DFT results

When tetragonal Zn₂TiSc (P4/mmm) is calculated with r²SCAN, the colour CIELAB (L*) is 77, the colour CIELAB (a*) is -2, the colour CIELAB (b*) is -1 and the colour CIELAB (C*) is 2.